At the r2SCAN level, NbTa₂O₆ in P4₂/mnm shows a shear modulus of elasticity of 112 GPa, an elastic modulus of 292 GPa, a Poisson's ratio of 0.30, a mass per unit volume of 8.58 g cm⁻³, a bulk modulus B of 247 GPa and a universal elastic anisotropy (AU) of 1.9.